First-principles data

According to r2SCANh, Cu replacing Zn (site 3 of 4) in MgZn2O3 [P3m1] (x_Cu = 8.33%) (remark: doubtful) has a cell spin magnetic moment of 1 μB and a maximum spin magnetic moment on a single atom of 0.649 μB.
According to PBE, the CaCo2Ge2(101) surface [I4/mmm] (7.4-Å-thick slab) has a work function of 4.26 eV.